Computed values

* BrFRb2 in P4/mbm, uniaxially strained by +0.5% along [100]: r2SCAN electron effective mass 0.42 electron masses
* GaIn2P3 in I-4m2, biaxially strained by -3% in the (001) plane: PBEsol+D3 (remark: without LO-TO splitting) highest zone-center phonon 372 cm⁻¹
* m-hafnium oxide, biaxially strained by -1.2% in the (001) plane: r²SCAN+rVV10 (remark: doubtful) hole mass (harmonic mean over directions) 2.748 m_e
* CaBe2Ge2-type As2Pt2Sr, uniaxially strained by -1.5% along [100]: PBE energy relative to the unstrained cell 0.961 meV/atom, uniaxial stress, positive in tension -0.935 GPa
* Mg3SSeTe in P3m1: LDA formation energy -1.2 eV per atom
* FeNiB2 in Pmc21: PBEsol density 7.363 g/cm³, mean distance to the nearest neighbour 1.950 Å
* As4Cs4GaV in I222, biaxially strained by -3.6% in the (010) plane, cell otherwise fixed: PBEsol largest spin moment on one atom 0.000 μB, energy relative to the unstrained cell 16.47 meV/atom, mean in-plane stress, positive in tension -2.298 GPa
* AgCuCr2O4 in C2/m: SevenNet-l3i5+D3(BJ) (machine-learned potential) bulk modulus 139 GPa
* CdS6Zn5 in P3m1: PET-OMAD-S (machine-learned potential) elastic constant C44 24.79 GPa
* O8Si3Ti in P3m1, uniaxially strained by -1.2% along [1-100]: LDA computed smallest direct gap 4.301 eV
* ordered Hf0.25Zr0.75N in P-3m1, P-3m1 configuration, 25% heteroatomic pairs: LDA (remark: doubtful: it includes the strain energy of another functional's geometry) formation energy -2.4 eV per atom
* Ca2CuFe2O5 in Cmmm: r2SCAN magnetic moment 0.0 μB per atom
* ordered W0.375Mo0.625N in P-6m2, biaxially strained by -2.25% in the (0001) plane, cell otherwise fixed: r2SCAN mean distance to the nearest neighbour 2.133 Å, shortest distance from Mo to its first shell of neighbours 2.111 Å, longest distance from Mo to its first shell of neighbours 2.187 Å
* rock-salt NbC in Fm-3m: PBE formation energy -0.6 eV per atom; vs measured: formation enthalpy = -138.9 kJ/mol (298 K)
* Ge2Si2TaTi3 in Pmmm: MACE-MPA-0 (machine-learned potential) bulk modulus 140 GPa
* AuLiSe in P4/mmm: PET-OMAD-S (machine-learned potential) volume 22 Å³ per atom
* pyrite-type osmium diselenide, biaxially strained by -1.2% in the (001) plane: MACE-MPA-0 (machine-learned potential) energy relative to the unstrained cell 7.206 meV/atom, mean in-plane stress, positive in tension -5.502 GPa
* ordered PdSi0.25Ge0.75 in Pm: r2SCAN density of states within about 0.2 eV of the Fermi level 0.281 states/eV per atom
* ordered Ga0.5Al0.5N in P3m1, biaxially strained by +3% in the (0001) plane: PBEsol computed smallest direct gap 2.375 eV
* PbSi4C5 in I-4m2: PBE0 computed band gap 2.4 eV
* ordered Ge0.375Si0.625 in Cm, pressurized to 6 GPa: r2SCAN computed band gap 0.4 eV
* ordered W0.75Mo0.25S2 in P-6m2: rVV10 density 6.729 g/cm³, mean distance to the nearest neighbour 2.439 Å, lattice constant a 3.214 Å, lattice constant c 24.93 Å, mean distance from the S site to its 3 nearest neighbours 2.439 Å
* ordered FeSn0.25Si0.75 in R3, uniaxially strained by -0.5% along [0001]: PBE density of states within about 0.2 eV of the Fermi level 0.840 states/eV per atom, spin polarisation near the Fermi level -74.13 %, largest spin moment on one atom 1.502 μB, energy relative to the unstrained cell 0.285 meV/atom, uniaxial stress, positive in tension -1.191 GPa
* Bi2Br2HfZr, freestanding sheet: PBE formation energy -0.6 eV per atom
* gallium nitride, biaxially strained by +0.75% in the (0001) plane: vdW-DF2 computed band gap 1.2 eV; vs measured: unstrained GaN (P63mc): band gap = 3.5 eV (bulk)
* NaOH in Pbcm, +1.5% biaxial strain in the (010) plane: PBEsol electron effective mass 0.43 electron masses
* PVO4 in Cmmm, -2.4% biaxial strain in the (001) plane: r2SCAN magnetic moment 0.0 μB per atom
* anatase titanium dioxide in I4_1/amd, biaxially strained by +0.75% in the (001) plane: PBEsol computed smallest direct gap 2.398 eV; vs measured: unstrained TiO2 (anatase, I41/amd): smallest direct gap = 3.5 eV
* YGaN2 in P4/mmm: r2SCAN (remark: without LO-TO splitting) highest zone-center phonon 568 cm⁻¹
* Bi2O6PbTi in Pmm2: PBEsol formation energy -1.7 eV per atom
* Hf3Si3W2 in P6_3/mcm: PBE density of states within about 0.4 eV of the Fermi level 0.493 states/eV per atom
* CHfSeZr in R3m, biaxially strained by +2.4% in the (0001) plane: WC computed band gap 0.0 eV